DFT results

Crystal & Symmetry & System & Method & Result \\
\hline
Ti$_2$WCu$_3$ & P3m1 & at a pressure of 15 GPa & PBE & density of states within about 0.2 eV of the Fermi level 0.952 states/eV per atom \\
ZrNbN$_2$ & P4/mmm & - & r2SCAN & density of states within about 0.2 eV of the Fermi level 0.448 states/eV per atom; mean Fermi velocity 8.123 10⁵ m/s \\